Computed values

Calculations on B19 MoRh (Pmma) (-1.2% uniaxial strain along [010]) with DFT (r2SCAN) (remark: without LO-TO splitting) yield a highest Γ-point phonon frequency of 218 cm^-1. With HSE12s, we obtain for Tl4SbBi3 (P-43m) (on the lattice of In4SbBi3) a DOS within ~0.2 eV of EF of 0.103 states/eV per atom. With hybrid DFT (HSE06), we obtain for NaGaVO4 (I-4, tetragonal) a magnetic moment per atom of 0.1 μB per atom. Calculations on Hf2Ta2CN3 (Pmmm) with OFR2 (remark: doubtful: it includes the strain energy of another functional's geometry) yield a heat of formation of -1.4 eV atom⁻¹.